tetragonal MgTaAu2 (space group I4/mmm)
functional: PBEsol
incompressibility: 158 GPa

ScLa2Al2 (space group Cmmm)
functional: PBEsol
incompressibility: 46 GPa

rhombohedral Y2Cu3Si (space group R-3m)
functional: PBEsol
incompressibility: 105 GPa

kesterite Ag2ZnSiSe4
functional: PET-MAD-S 1.6 (machine-learned potential)
incompressibility: 54 GPa